With HSE06, we obtain for Au on Si's site next to interstitial H in diamond cubic Si [Fd-3m] (charge -1, spin 1/2, about C1 symmetry, nucleus: Si with 3 Si at 2.32 to 2.34 Å, 1 H at 2.40 Å and 1 Au at 2.41 Å, 4.08 Å from the atom with the most spin) (remark: rough, as it's sensitive to the k-mesh; the isotropic part lacks core polarization) a weakest principal silicon-29 hyperfine coupling of 23.9 MHz, a ²⁹Si principal hyperfine coupling constant (intermediate in magnitude) of 25.6 MHz and a ²⁹Si principal hyperfine coupling constant of largest magnitude of 29.0 MHz.
Calculations on a complex of the nitrogen interstitial and the nitrogen interstitial in 4H-SiC (4H polytype, charge -1, spin 1/2, about C1 symmetry, nucleus: Si with 4 C at 1.84 to 1.89 Å, 2.52 Å from the atom with the most spin) with HSE06 (remark: this charge is never the stable one; the isotropic part lacks core polarization) yield a weakest principal silicon-29 hyperfine coupling of -81.9 MHz, a ²⁹Si principal hyperfine coupling constant (intermediate in magnitude) of -82.7 MHz and a ²⁹Si principal hyperfine coupling constant of largest magnitude of -110 MHz.
With HSE06, we obtain for C on Si's site next to interstitial H in alpha-quartz SiO2 [P3221] (charge 0, spin 1/2, about C1 symmetry, nucleus: Si with 4 O at 1.60 to 1.61 Å, 2.93 Å from the atom with the most spin) (remark: this charge is never the stable one; the isotropic part lacks core polarization) a weakest principal silicon-29 hyperfine coupling of -11.9 MHz, a ²⁹Si principal hyperfine coupling constant (intermediate in magnitude) of -12.2 MHz and a ²⁹Si principal hyperfine coupling constant of largest magnitude of -18.9 MHz.
With HSE06, we obtain for P on Si's site in β-Si3N4 [P63/m] (charge 0, spin 1/2, about C1 symmetry, nucleus: Si with 4 N at 1.73 Å, 4.9 Å from the atom with the most spin) (remark: this charge is never the stable one; the isotropic part lacks core polarization) a weakest principal silicon-29 hyperfine coupling of -33.2 MHz, a ²⁹Si principal hyperfine coupling constant (intermediate in magnitude) of -33.4 MHz and a ²⁹Si principal hyperfine coupling constant of largest magnitude of -38.9 MHz.